GeSi2N4 (Pm), Al substituting for Si (site 1 of 4), 1 in 12 by DFT (r2SCAN) (remark: doubtful: the moment doesn't fit the electron count, so bands are partly filled on this k-mesh) -> net spin magnetisation per cell 0.778 Bohr magnetons, maximum local spin moment 0.106 Bohr magnetons
Hf3Si3N8 (R3), C substituting for N (next to 3 Si), 6.25% C by DFT (PBE) -> net spin magnetisation per cell 1 Bohr magnetons, maximum local spin moment 0.421 Bohr magnetons
trigonal WMo3S4Se4 (P3m1), neutral vacant Mo site (site 1 of 3), supercell size: 36 atoms by r2SCAN+D3(BJ) (remark: doubtful) -> net spin magnetisation per cell 0.160 Bohr magnetons, maximum local spin moment 0.084 Bohr magnetons
monoclinic InGaO3 (Cm), neutral vacant In site (4-fold site), supercell size: 30 atoms by DFT (LDA) -> net spin magnetisation per cell 3 Bohr magnetons, maximum local spin moment 0.462 Bohr magnetons
willemite-II silicon nitride, neutral vacant N site, supercell size: 28 atoms by DFT (PBEsol) -> net spin magnetisation per cell 1 Bohr magnetons, maximum local spin moment 0.043 Bohr magnetons
CuAu-ordered GaP0.5As0.5 (P-4m2), neutral vacant As site, supercell size: 32 atoms by DFT (PBE) (remark: doubtful) -> net spin magnetisation per cell 0.039 Bohr magnetons, maximum local spin moment 0.002 Bohr magnetons
cubic CsRbSnI6 (F-43m), Nb replacing Sn, 1-in-4 replacement by PBE0 -> net spin magnetisation per cell 1 Bohr magnetons, maximum local spin moment 0.097 Bohr magnetons
trigonal W2S2SeTe (P3m1), neutral vacant W site (next to 3 S and 3 Se), supercell size: 24 atoms by revTPSS (remark: doubtful) -> net spin magnetisation per cell 0.437 Bohr magnetons, maximum local spin moment 0.039 Bohr magnetons
orthorhombic ScPb2TaO6 (Amm2), In replacing Pb, 1-in-6 replacement by DFT (r2SCAN) -> net spin magnetisation per cell 1 Bohr magnetons, maximum local spin moment 0.145 Bohr magnetons
monoclinic GaAl3B2N6 (Cm), Sn replacing Al (site 3 of 3), 1-in-9 replacement by DFT (PBE) -> net spin magnetisation per cell 1 Bohr magnetons, maximum local spin moment 0.126 Bohr magnetons
tetragonal bismuth oxysulfide (I4/mmm), P replacing O, 1-in-10 replacement by WC (remark: doubtful) -> net spin magnetisation per cell 0.019 Bohr magnetons, maximum local spin moment 0.006 Bohr magnetons
trigonal GaAl2N3 (P3m1), Hg replacing Al (site 3 of 4), 1-in-16 replacement by DFT (PBE) -> net spin magnetisation per cell 1 Bohr magnetons, maximum local spin moment 0.304 Bohr magnetons
triclinic Y2TaNbO7N (P1), distant dopant pair by DFT (PBEsol) -> net spin magnetisation per cell 2 Bohr magnetons, maximum local spin moment 0.539 Bohr magnetons, pair association energy (negative favors association) -0.109 eV
tetragonal NiSb2O4 (P4_2/mbc), Ge replacing Sb, 1-in-8 replacement by DFT (PBE) (remark: not the ground state) -> net spin magnetisation per cell 7.001 Bohr magnetons, maximum local spin moment 1.397 Bohr magnetons
Heusler Co2FeSi, In replacing Si, 1-in-8 replacement by DFT (PBE) -> net spin magnetisation per cell 43.55 Bohr magnetons, maximum local spin moment 2.826 Bohr magnetons
MoS2, P substituting for S in a sheet, 4.17% P by DFT (PBEsol) -> net spin magnetisation per cell 1 Bohr magnetons, maximum local spin moment 0.138 Bohr magnetons
cubic cadmium(II) oxide (Fm-3m), Cr replacing Cd, 6.25% Cr doping by DFT (PBEsol) (remark: doubtful: the moment doesn't fit the electron count, so bands are partly filled on this k-mesh) -> net spin magnetisation per cell 3.037 Bohr magnetons, maximum local spin moment 2.704 Bohr magnetons
trigonal Cd3Zn3S4Se2 (P3m1), Bi replacing Cd (site 2 of 3), 1-in-9 replacement by DFT (LDA) (remark: doubtful: the moment doesn't fit the electron count, so bands are partly filled on this k-mesh) -> net spin magnetisation per cell 0.777 Bohr magnetons, maximum local spin moment 0.294 Bohr magnetons
orthorhombic NaScCl4 (Pbcn), Se replacing Cl (next to 1 Sc), 1-in-16 replacement by DFT (LDA) -> net spin magnetisation per cell 1.001 Bohr magnetons, maximum local spin moment 0.482 Bohr magnetons
trigonal PbCdI4 (P3m1), In replacing Cd, 1-in-4 replacement by DFT (LDA) (remark: doubtful: the moment doesn't fit the electron count, so bands are partly filled on this k-mesh) -> net spin magnetisation per cell 0.535 Bohr magnetons, maximum local spin moment 0.176 Bohr magnetons
cubic ordered PbTe0.25Se0.75 (Pm-3m), Al replacing Pb (next to 4 Se and 2 Te), 1-in-16 replacement by DFT (PBEsol) (remark: doubtful) -> net spin magnetisation per cell 0.263 Bohr magnetons, maximum local spin moment 0.041 Bohr magnetons
trigonal ScGaAlN3 (P3m1), Cd replacing Ga (site 2 of 2), 1-in-6 replacement by DFT (PBE) (remark: doubtful: the moment doesn't fit the electron count, so bands are partly filled on this k-mesh) -> net spin magnetisation per cell 0.750 Bohr magnetons, maximum local spin moment 0.142 Bohr magnetons
β-hafnium nitride chloride, neutral interstitial F atom, supercell size: 24 atoms by DFT (LDA) -> net spin magnetisation per cell 0.969 Bohr magnetons, maximum local spin moment 0.402 Bohr magnetons
hexagonal MoSeTe (P-6m2), Bi replacing Te, 1-in-8 replacement by r2SCAN+D3(BJ) (remark: doubtful: the moment doesn't fit the electron count, so bands are partly filled on this k-mesh) -> net spin magnetisation per cell 0.750 Bohr magnetons, maximum local spin moment 0.100 Bohr magnetons
In3GaSe3S (P3m1), Si substituting for Ga, 1 in 4 by DFT (LDA) (remark: doubtful) -> net spin magnetisation per cell 0.255 Bohr magnetons, maximum local spin moment 0.022 Bohr magnetons
rhombohedral Al7P3As2Sb2 (R3m), neutral vacant Sb site (site 1 of 2), supercell size: 56 atoms by DFT (PBEsol) (remark: doubtful) -> net spin magnetisation per cell 0.933 Bohr magnetons
Si3GeO8 (R-3), Sb substituting for Si, 1 in 6 by DFT (PBEsol) (remark: doubtful: the moment doesn't fit the electron count, so bands are partly filled on this k-mesh) -> net spin magnetisation per cell 0.782 Bohr magnetons, maximum local spin moment 0.246 Bohr magnetons
Al3PAs2 (P3m1), neutral P vacancy, 24-atom cell by DFT (r2SCAN) (remark: doubtful: the moment doesn't fit the electron count, so bands are partly filled on this k-mesh) -> net spin magnetisation per cell 0.778 Bohr magnetons, maximum local spin moment 0.053 Bohr magnetons
hexagonal gallium(III) phosphide, neutral vacant Ga site, supercell size: 36 atoms by DFT (PBE) (remark: doubtful: the moment doesn't fit the electron count, so bands are partly filled on this k-mesh) -> net spin magnetisation per cell 0.661 Bohr magnetons, maximum local spin moment 0.076 Bohr magnetons
hexagonal LiO (P63/mmc), neutral Li vacancy (site 2 of 2), 32-atom cell by mBJ -> net spin magnetisation per cell 1 Bohr magnetons, maximum local spin moment 0.174 Bohr magnetons
monoclinic GaAl3Sb2As2 (Pm), neutral vacant Al site (site 3 of 3), supercell size: 32 atoms by HSEsol (remark: doubtful: the moment doesn't fit the electron count, so bands are partly filled on this k-mesh) -> net spin magnetisation per cell 1.75 Bohr magnetons, maximum local spin moment 0.265 Bohr magnetons
trigonal Li3Cl2Br (P3m1), Se replacing Br (site 2 of 2), 1-in-8 replacement by DFT (PBE) -> net spin magnetisation per cell 1 Bohr magnetons, maximum local spin moment 0.337 Bohr magnetons